Simulation summary

cubic Cd3GeN (Pm-3m); WC; DOS within ~0.2 eV of EF: 0.475 states/eV per atom
cubic vanadium germanide VGe (P2_13); PBEsol+SOC; DOS within ~0.2 eV of EF: 0.536 states/eV per atom